Calculated properties

With r2SCAN+rVV10, we obtain for bismuth telluride (Bi2Te3) in P-3m1 a formation energy of -0.27 eV/atom. In the lab, Bi2Te3 (R-3m) shows a formation enthalpy of -77.38 kJ/mol (273 K, metal solution calorimetry).
Calculations on Ag3Mg4F12 in Im-3 with DFT-r2SCAN yield a formation energy of -2.86 eV/atom.
Calculations on BaPdTeO6 in P312 with DFT-r2SCAN yield a formation energy of -1.51 eV/atom.
Calculations on MgCdO2 in Cm with DFT-r2SCAN yield a formation energy of -1.99 eV/atom.
With r2SCAN+U, we obtain for Ca4Fe9O17 in P1 a formation energy of -2.13 eV/atom.
With DFT-r2SCAN, we obtain for bismuth niobate (BiNbO4) in C2/c a formation energy of -2.29 eV/atom.
Calculations on Cr3MoSe8 in Pm with r2SCAN+rVV10 yield a formation energy of -0.58 eV/atom.
Calculations on gugiaite (Ca2BeSi2O7) with DFT-r2SCAN yield a formation energy of -3.24 eV/atom.
With DFT-r2SCAN, we obtain for BaYInO4 in P21/c a formation energy of -2.88 eV/atom.
With DFT-r2SCAN, we obtain for ordered Ba0.5Sr0.5O in P4/mmm a formation energy of -2.81 eV/atom.
With DFT-r2SCAN, we obtain for K3BiO4 in P-1 a formation energy of -1.43 eV/atom.
With DFT-r2SCAN, we obtain for KNaSiF6 in Pnma a formation energy of -3.38 eV/atom.
Calculations on TiTaN in P3m1 with DFT-r2SCAN yield a formation energy of -1.27 eV/atom.
Calculations on BaGa2Se4 in Cccm with r2SCAN+rVV10 yield a formation energy of -1.27 eV/atom.
With DFT-r2SCAN, we obtain for Hf3O3N2 in Cmcm a formation energy of -2.96 eV/atom.
With DFT-r2SCAN, we obtain for Sr2Zn3As2O2 in I4/mmm a formation energy of -1.49 eV/atom.
With DFT-r2SCAN, we obtain for Sr2Mn3Bi2O2 in I4/mmm a formation energy of -1.37 eV/atom.
With DFT-r2SCAN, we obtain for NiV4S8 in C2/m a formation energy of -1.03 eV/atom.
With DFT-r2SCAN, we obtain for TbFeC2 in Amm2 a formation energy of -0.29 eV/atom.
Calculations on BaBiF5 in C2/c with DFT-r2SCAN yield a formation energy of -3.32 eV/atom.
Calculations on corundum-type lutetium sulfide with DFT-r2SCAN yield a formation energy of -2.31 eV/atom.
Calculations on Ba7MnFe6F34 in C2/m with r2SCAN+U yield a formation energy of -3.39 eV/atom.
With DFT-r2SCAN, we obtain for CuHg2BS4 in I-4 a formation energy of -0.31 eV/atom.
Calculations on Ca11Si4O18S in I4/mmm with DFT-r2SCAN yield a formation energy of -3.24 eV/atom.